Crystal & Symmetry & Case & Theory & Remark & Result \\
\hline
HfO2:Al,P (9.38 and 9.38 cat%, respectively) in the monoclinic P21/c phase & - & fully relaxed Hf26Al3P3O64 supercell, one special quasi-random structure & r²SCAN+rVV10 & not checked against measurements & smallest pseudocubic lattice constant 5.043 Å; intermediate-length cell edge in the pseudocubic setting 5.158 Å; longest edge of the pseudocubic cell 5.326 Å \\
monoclinic ZnGaInO4 & P2/m, No. 10 & Ga-on-Zn antisite defect next to a Li dopant on a Zn site, Ga and Zn ordered in rows, charge +1, spin 1/2, about C1 symmetry, nucleus: In with 6 O at 2.15 to 2.26 Å, 3.11 Å from the atom with the most spin & r²SCAN on HSE06 geometries & the isotropic part lacks core polarization & isotropic part of the ¹¹⁵In hyperfine interaction -16.1 MHz; axial component of the ¹¹⁵In hyperfine tensor, (A∥ − a_iso)/2 -0.47 MHz \\